Calculated properties

| Formula | System | Method | Remark | Result |
|---|---|---|---|---|
| (101)-oriented α-cristobalite SiO2 with 4.9 single surface silanol groups per square nanometer | etch step (*O)ZrF3 + H2O(g) → *OH + ZrF3(OH)(g) (H2O breaking the last Zr-O back bond; once the site has reacted with 2 HF; Zr in place of the reacting Si atom; the site also has a dative bond to *OH), lateral cell size: 1.63 nm² | r2SCAN+rVV10 | the saddle may be that of another motion | zero-point correction to the activation barrier (from an intermediate) -0.03 eV; ZPE correction to the transition-state energy relative to the separated reactants 0.07 eV |
| substrate-free GeO2 film (tetragonal rutile, P42/mnm) with (100) orientation and 6 layers of cations | 2×2 slab, coverage of 3 HF per 51 Å² on each face | r2SCAN+rVV10 | not checked against measurements; sensitive to the arrangement of H | mean bond length of F bound to 1 cation (at the face with the higher vacuum level) 1.78 Å; mean Bader charge of F bound to 1 cation (at the face with the higher vacuum level) -0.74 e; mean d(M–O_2c) on the higher-E_vac face 1.79 Å; average net Bader charge of O with 2 cation neighbors at the face with the higher E_vac -1.16 e; mean d(M–O_3c) on the higher-E_vac face 1.89 Å; average net Bader charge of O with 3 cation neighbors at the face with the higher E_vac -1.29 e |